According to PBE0-D3(BJ), gaseous [GaF]2 has a d_Ga-F (central atom-ligand bond) of 2.018 angstrom, a partial charge on the central Ga from IAO population analysis of 0.55 e, a central-atom Ga charge from Bader charge analysis of 0.81 e and an interatomic distance between the two central atoms of 3.177 angstrom.